First-principles data

Q: What does SCAN give for CuAgLiPS4 (Aem2) (remark: doubtful: it includes the strain energy of another functional's geometry)?
A: The energy of mixing from Ag2CuPS4 and Li2CuPS4 in the Aem2 structure is 2.672 meV/atom.